r2SCAN molecular dynamics gives the Si knock-on in Si in Fd-3m (PKA bonded to 4 Si, 144-atom supercell, T = 0 K, recoil about 3° off [311] and 32° from the direction to a bonded neighbor, impact parameter 1.2 Å with the Si atom 2.0 Å ahead, single trajectory at a PKA energy of 11.9 eV) a PKA displacement at t = 38.67 fs of 1.88 angstrom and a PKA displacement at t = 55.06 fs of 2.24 angstrom. rev-vdW-DF2 gives solid Zn(C11H25NPSe)2 (C11H25NPSe has SMILES CC(C)N=P([Se-])(C(C)(C)C)C(C)(C)C) (molecular crystal, space group P21) (remark: this method missed its lab check on differences between like compounds; melting and decomposition are ignored; this method overstates metal-organics' vapor pressures, on average over tenfold; this functional's sublimation energies depend on the pseudopotentials) a log₁₀[p_vap(25 °C)/Pa] of -9.2, a log₁₀[p_vap(200 °C)/Pa] of 0.4, a log₁₀[p_vap(250 °C)/Pa] of 2.0, a log₁₀[p_vap(300 °C)/Pa] of 3.3 and a solid–vapour equilibrium temperature at 1 Torr of 528 K. r²SCAN gives a free-standing wire, 1.2 nm across and running along [110], of AlRu in Pm-3m (longitudinal transport at 300 K, one 36-atom Al18Ru18 unit per period, from projections onto atom-centered spheres) (remark: magnetic here, unlike the bulk, perhaps spuriously; functionals differ widely on its moments) a proportion of the total ballistic conductance G_bal on atoms with reduced coordination of 76.0 %. harmonic transition-state theory on rev-vdW-DF2 predicts that HCOOH(ad) → COOH(ad) + H(ad) on EtCp/Ru(0001) (EtCp precoverage 1.3 × 10¹⁴ cm⁻²) (supercell area of 1.59 nm²) (remark: this method missed its lab check on clean surfaces' barriers; any barrier to entering the layer is left out) has a log10 of the reactive sticking probability at 300 °C, assuming no blocking by the layer of 0.0.